First-principles data

formula  system  theory  remark  result
the aqueous equilibrium [Sn(NH3)2(H2O)2]²⁺ ⇌ [Sn(NH3)2(OH)(H2O)]⁺ + H⁺  -  ωB97M-V/SMD//B3LYP-D4 with 12 explicit outer waters plus a DLPNO-CCSD(T) correction found without them  the same calculation in ωB97M-V/SMD missed its lab check; the method's mean absolute error on like measurements is 1.9 log units  acid dissociation constant (pKa) at 25 °C 3.0
conversion of [MoO₂(C₂HO₄)₂(H₂O)₂] to [MoO₂(C₂H₂O₄)(C₂O₄)(OH)]⁻ in water by H⁺ dissociation coupled with H₂O elimination  ligand, in any protonation state: oxalate  r2SCAN-D4/SMD//B3LYP-D4 with 12 explicit outer waters  the same calculation in ωB97M-V/SMD missed its lab check; the method's mean absolute error on like measurements is 2.6 log units; a species often fell apart among outer waters  acid dissociation constant (pKa) at 25 °C -7.8
the aqueous equilibrium [Ga(NH3)(H2O)5]³⁺ ⇌ [Ga(NH3)(OH)(H2O)4]²⁺ + H⁺  -  ωB97M-V/SMD//B3LYP-D4 with 12 explicit outer waters  this method missed its lab check; the method's mean absolute error on like measurements is 1.6 log units  acid dissociation constant (pKa) at 25 °C 2.9; standard molar Gibbs energy of reaction at 25 °C 16.4 kJ/mol
aqueous-phase deprotonation reaction [Ni(C₆H₅N₃)(H₂O)₅]²⁺ → [Ni(C₆H₄N₃)(H₂O)₅]⁺ + H⁺  ligand, in any protonation state: benzotriazole  PBE0-D3(BJ)/SMD//B3LYP-D4 with no outer waters and a literature proton hydration energy  the same calculation in ωB97M-V/SMD missed its lab check; the method's mean absolute error on like measurements is 4.1 log units  acid dissociation constant (pKa) at 25 °C 7.2